Compound, Case, Functional, Remark, Fermi contact term of the ¹¹⁹Sn hyperfine interaction [MHz], Anisotropic ¹¹⁹Sn hyperfine coupling constant b (A∥ = a + 2b) [MHz]
rutile tin dioxide, "N_O-N_O pair, charge -1, spin 1/2, about Cs symmetry, nucleus: Sn with 1 N at 2.02 Å and 5 O at 2.08 to 2.10 Å, 4.18 Å from the atom with the most spin, mean of 2 alike", r2SCAN on HSE06 geometries, the isotropic part lacks core polarization, 64.5, 0.99